Simulation summary

With r2SCAN+D4, we obtain for rhombohedral Sb$_{2}$As$_{2}$Te$_{3}$ [R$\bar{3}$m, #166] a modulus of rigidity of 27 GPa and a modulus of elasticity of 67 GPa.
Calculations on trigonal CoPtSn$_{2}$ [P$\bar{3}$m1, #164] with PBEsol yield a modulus of rigidity of 57 GPa and a modulus of elasticity of 150 GPa.
With r2SCAN+rVV10, we obtain for triclinic HI$_{2}$O$_{5}$F [P1, #1] a modulus of rigidity of 13 GPa and a modulus of elasticity of 32 GPa.
With r2SCAN, we obtain for YScO3 [Ibca] a modulus of rigidity of 74 GPa and a modulus of elasticity of 192 GPa.
With r2SCAN, we obtain for tetragonal Mn$_{4}$OsIr$_{2}$Ga [I4/mmm, #139] a modulus of rigidity of 107 GPa and a modulus of elasticity of 270 GPa.
Calculations on trigonal ZnIn$_{2}$Sb$_{2}$Te [P3m1, #156] with r2SCAN+rVV10 yield a modulus of rigidity of 19 GPa and a modulus of elasticity of 48 GPa.
With r2SCAN, we obtain for tetragonal Ti$_{2}$Si [I4/mcm, #140] a modulus of rigidity of 109 GPa and a modulus of elasticity of 263 GPa.
Calculations on Mn2SiO6 [C2/m] with r2SCAN+U yield a modulus of rigidity of 111 GPa and a modulus of elasticity of 283 GPa.
With r2SCAN, we obtain for In3GaO6 [Ia-3] a modulus of rigidity of 72 GPa and a modulus of elasticity of 190 GPa.
With r2SCAN, we obtain for monoclinic Bi$_{2}$UO$_{6}$ [P2$_{1}$/c, #14] a modulus of rigidity of 44 GPa and a modulus of elasticity of 109 GPa.
Calculations on monoclinic SbAsS$_{3}$ [P2$_{1}$/c, #14] with r2SCAN yield a modulus of rigidity of 8 GPa and a modulus of elasticity of 21 GPa.
With r2SCAN+rVV10, we obtain for trigonal Sr$_{2}$As$_{3}$O$_{9}$I [P$\bar{3}$, #147] a modulus of rigidity of 31 GPa and a modulus of elasticity of 78 GPa.
Calculations on tetragonal Nb$_{4}$O$_{5}$ [P4$_{2}$/nmc, #137] with r2SCAN yield a modulus of rigidity of 127 GPa and a modulus of elasticity of 325 GPa.
With r2SCAN, we obtain for tetragonal Hf$_{2}$Ti$_{3}$Co$_{2}$Pd$_{13}$ [P4/mmm, #123] a modulus of rigidity of 95 GPa and a modulus of elasticity of 245 GPa.
Calculations on LiFeAsO4 [C2221] with r2SCAN+U yield a modulus of rigidity of 17 GPa and a modulus of elasticity of 46 GPa.
With PBEsol, we obtain for LaYCo2Ru2 [Imm2] a modulus of rigidity of 34 GPa and a modulus of elasticity of 94 GPa.